formula & case & theory & remark & highest occupied level of the slab (before the step, relative to vacuum) [eV] & lowest unoccupied level of the slab (before the step, relative to vacuum) [eV] & highest occupied level of the slab (after the step, with any gaseous product gone, relative to vacuum) [eV] \\
\hline
amorphous SiO2 surface with 4.1 fluorine atoms per square nanometer & etch step (*O)2SiF2 + HF(g) + HF(g) → (*O)SiF3 + *OH + HF(g) (HF breaking the Si-O back bond, with a second HF as the proton's relay), Si site with initial bond lengths Si-F 1.56, 1.58 Å and Si-O 1.60, 1.61 Å, breaking the 1.61 Å bond, 1.45 nm² cell & r²SCAN+rVV10 & one edge is a state of the slab's back; one patch of a glass that a learned potential made; one site of one small amorphous model; the surface is metastable, as it has a lower form & -8.84 & -2.35 & -8.74 \\
Si(100)-2×1 saturated with coadsorbed OH and H (one pair per dimer, all OH on one side of the row) & reaction O-H* + AlMe3 → O-AlMe2* + CH4 (first ligand exchange), cell area 1.18 nm² & r²SCAN+rVV10 & its k-points omit Γ, so the gap may be too wide & -4.94 & -3.39 & -5.26 \\